crystal; space group; theory; remark; result
Mn2 Mo1 O6 V1; P1; r²SCAN+U; -; "largest local moment 4.14 μ_B; spontaneous magnetization 0.75 T; energy gain of the FM state over the most stable alternative spin configuration -20 meV per magnetic atom"
Zn2FeO3; Cmc21; r²SCAN+U; -; "largest local moment 3.31 μ_B; spontaneous magnetization 0.00 T; energy gain of the FM state over the most stable alternative spin configuration -23 meV per magnetic atom"
Ni1 Rb3 S3; C2/m; DFT (r2SCAN); -; "largest local moment 1.47 μ_B; spontaneous magnetization 0.00 T; energy gain of the FM state over the most stable alternative spin configuration -75 meV per magnetic atom"
Cu1 Ga1 O5 P1; C2/c; r²SCANh; -; "largest local moment 0.73 μ_B; spontaneous magnetization 0.00 T; energy gain of the FM state over the most stable alternative spin configuration -2 meV per magnetic atom"
Ag3 F12 K5; P-1; DFT (r2SCAN); the magnetic order is undecided; "largest local moment 0.59 μ_B; spontaneous magnetization 0.00 T; Fermi-level spin polarization magnitude 43 %; energy gain of the FM state over the most stable alternative spin configuration -1 meV per magnetic atom"
Cu9 Fe10 Li1 O20; P2/m; r²SCAN+U; the magnetic order is undecided; "largest local moment 3.99 μ_B; spontaneous magnetization 0.00 T; energy gain of the FM state over the most stable alternative spin configuration -7 meV per magnetic atom"
Ba3 O7 Ru2; I4/mmm; DFT (r2SCAN); the magnetic order is undecided; "largest local moment 1.14 μ_B; spontaneous magnetization 0.28 T; Fermi-level spin polarization magnitude 76 %; energy gain of the FM state over the most stable alternative spin configuration 1 meV per magnetic atom"
Sr2CaBi2Cu2O8; I4/mmm; DFT (r2SCAN); -; "largest local moment 0.32 μ_B; spontaneous magnetization 0.00 T; Fermi-level spin polarization magnitude 0.0 %; energy gain of the FM state over the most stable alternative spin configuration -13 meV per magnetic atom"